Simulation summary

| Formula | Space group | System | Functional | Remark | Result |
|---|---|---|---|---|---|
| wurtzite gallium mononitride | - | P–H complex (P_N–H_i), charge -1, atom: Ga with 1 H at 1.63 Å, 3 N at 1.99 to 2.00 Å and 1 P at 2.25 Å, 1.6 Å from the defect | r2SCAN meta-GGA | - | Ga Bader charge q (ground state) 1.46 e; change in Ga Bader charge relative to the perfect crystal -0.15 e |
| beta-gallium sesquioxide | - | C–Cl complex (C_O–Cl_O), charge -1, on the O site with 4 Ga at 1.87 to 2.07 Å and the O site with 3 Ga at 1.84 to 1.94 Å, atom: Ga with 1 C at 1.95 Å, 4 O at 1.98 to 2.09 Å and 1 Cl at 2.50 Å, 1.9 Å from the defect | r2SCAN meta-GGA | - | Ga Bader charge q (ground state) 1.76 e; change in Ga Bader charge relative to the perfect crystal -0.24 e |
| InGaZnO4 | P2/m | Al on Ga's site next to interstitial O, Ga and Zn ordered in rows, charge -2, atom: Ga with 5 O at 1.87 to 1.97 Å, 1.9 Å from the defect | r2SCAN meta-GGA | - | Ga Bader charge q (ground state) 1.92 e; change in Ga Bader charge relative to the perfect crystal -0.01 e |
| zinc-blende gallium monoarsenide | - | Li interstitial (Li_i), charge +1, atom: Ga with 4 As at 2.44 to 2.50 Å and 1 Li at 2.89 Å, 2.9 Å from the defect | r2SCAN meta-GGA | - | Ga Bader charge q (ground state) 0.63 e; change in Ga Bader charge relative to the perfect crystal -0.04 e |
| indium monophosphide | F-43m | Ga substituting for In at the (110) antiphase boundary, laterally displaced from the ideal structure, net charge 0 e (e > 0) | r2SCAN meta-GGA | - | Bader charge of Ga at the site nearest the fault plane 0.62 e; d_min(Ga–X) at the site nearest the fault plane, X = any neighboring atom 2.393 angstrom; Bader charge of Ga far from the fault 0.93 e; nearest-neighbor distance of Ga far from the fault 2.404 angstrom; defect relaxation volume away from the fault, in the bulk-like region -11.9 Å3 |
| zinc-blende GaP | F-43m | interstitial H, charge +1, atom: Ga with 1 H at 1.89 Å and 3 P at 2.30 Å, 1.9 Å from the defect | r2SCAN meta-GGA | - | Ga Bader charge q (ground state) 0.78 e; change in Ga Bader charge relative to the perfect crystal -0.02 e |
| uncovered (0001) face of ruthenium | - | Ga atom (in C2H6Ga; bonded to 2 C, and to 3 Ru of the surface) of the adsorbed product of the step GaMe3 → GaMe2* + Me*, areal coverage of 0.99 per square nanometer | r2SCAN on r2SCAN+rVV10 geometries | the product may have lower forms | ground-state QTAIM charge of Ga 0.82 e; Bader charge of Ga with the core hole (hole charge included) 0.79 e; number of electrons gained by the adsorbate on core-hole formation from Bader analysis, which overestimates the charge transfer 0.95 |
| hafnium zirconate | Pc | Ga–H complex (Ga_Hf–H_i), polar orthorhombic phase, Hf and Zr in alternate (001) planes, charge 0, atom: Ga with 6 O at 1.95 to 2.07 Å, part of the defect | r2SCAN meta-GGA | - | Ga Bader charge q (ground state) 1.98 e |